Calculated properties

Calculations on a surface O atom (bonded to H and Si, and to Hf of the adsorbate; level with the adsorbate-free surface's top heavy atom) beside the adsorbed product of the step O-Hf(NEtMe)3* + H2S → O-Hf(NEtMe)2(SH)* + HNEtMe (earlier: Hf(NEtMe)4 binds at O-H and loses NEtMe as HNEtMe) on (101)-oriented α-cristobalite SiO2 with a single-silanol surface concentration of 4.9 × 10¹⁴ cm⁻² (coverage 0.61 per nm²) with r2SCAN+rVV10 (remark: the product may have lower forms) yield a r(O-H) of 0.97 Å, a r(O-Si) of 1.65 Å and a r(O_surf–Hf_ads) of 2.49 Å.